- hydroxylated (001) surface of monoclinic HfO$_2$ with 7.6 bridging OH groups per nm², Cl atom (in Cl2Hf; bonded to Hf) of the adsorbed product of the step O-H* + O-HfCl3* → (O)2HfCl2* + HCl (earlier: HfCl4 binds at O-H and loses Cl as HCl), at a coverage of 0.95/nm²: r2SCAN on r2SCAN+rVV10 geometries (remark: the product may have lower forms) Bader charge of Cl (ground state) -0.66 e, Bader charge of Cl (with the core hole, counting its charge) 0.10 e, adsorbate's gain of Bader electrons with the core hole (which overstates the charge transfer) 0.26
- fluorinated wurtzite ZnO(10-10) with 11.9 F per nm², Cl atom (in Cl3Ti; bonded to Ti, and to 2 Zn of the surface) of reacted TiCl4 (split into Cl3Ti (on F, O and Zn) and Cl (on Zn)), at a coverage of 0.75/nm²: r2SCAN on r2SCAN+rVV10 geometries (remark: the surface is metastable, as it has a lower form; other products may be lower) Bader charge of Cl (ground state) -0.60 e, Bader charge of Cl (with the core hole, counting its charge) 0.04 e, adsorbate's gain of Bader electrons with the core hole (which overstates the charge transfer) 0.31